{"formula": "Zn₅SeS₄", "sg": "I4̄m2, No. 119", "xc": "r2SCAN meta-GGA", "magnetization M [Bohr magnetons per atom]": 0.00}
{"formula": "Ta₃Sr₂Cs₃O₁₀", "sg": "I4/mmm, No. 139", "xc": "r2SCAN+rVV10", "magnetization M [Bohr magnetons per atom]": 0.00}
{"formula": "Cu2Ta2W2O11Te2", "sg": "I4/mmm", "xc": "r2SCAN meta-GGA", "magnetization M [Bohr magnetons per atom]": 0.00}
{"formula": "Hf₁₅N₁₆", "sg": "Im3̄m, No. 229", "xc": "r2SCAN+rVV10", "magnetization M [Bohr magnetons per atom]": 0.00}
{"formula": "AlAuNi", "sg": "P4/nmm, No. 129", "xc": "r2SCAN+rVV10", "magnetization M [Bohr magnetons per atom]": 0.00}
{"formula": "Pt3Sn", "sg": "I4/mmm", "xc": "r2SCAN meta-GGA", "magnetization M [Bohr magnetons per atom]": 0.00}
{"formula": "MgLi₆Te₄", "sg": "P4₂/nmc, No. 137", "xc": "r2SCAN meta-GGA", "magnetization M [Bohr magnetons per atom]": 0.00}
{"formula": "Ta₂Zn₂O₇", "sg": "C2/m, No. 12", "xc": "r2SCAN+rVV10", "magnetization M [Bohr magnetons per atom]": 0.00}
{"formula": "RuTiGa₁₄Bi₈O₃₆", "sg": "P2, No. 3", "xc": "r2SCANh", "magnetization M [Bohr magnetons per atom]": 0.00}
{"formula": "ReCoN₂", "sg": "P6̄m2, No. 187", "xc": "r2SCAN meta-GGA", "remark": "the magnetic order is undecided", "magnetization M [Bohr magnetons per atom]": 0.50}
{"formula": "AlP", "sg": "Fd3̄, No. 203", "xc": "r2SCAN meta-GGA", "magnetization M [Bohr magnetons per atom]": 0.00}
{"formula": "CaLiAs", "sg": "P4/nmm, No. 129", "xc": "r2SCAN+rVV10", "magnetization M [Bohr magnetons per atom]": 0.00}
{"formula": "AlNb₄Sb₂", "sg": "I4/mcm, No. 140", "xc": "r2SCAN meta-GGA", "magnetization M [Bohr magnetons per atom]": 0.00}
{"formula": "VSbO₅", "sg": "C2/c, No. 15", "xc": "r2SCAN+U+rVV10", "magnetization M [Bohr magnetons per atom]": 0.00}
{"formula": "LiCuGa2S4", "sg": "I-4", "xc": "r2SCAN meta-GGA", "magnetization M [Bohr magnetons per atom]": 0.00}
{"formula": "Sc5Ti2B8C2H2", "sg": "R3m", "xc": "r2SCAN meta-GGA", "magnetization M [Bohr magnetons per atom]": 0.00}